Computed values

When BaO3Sn2 (Imma) is calculated with DFT-r2SCAN, the bulk modulus is 36 GPa.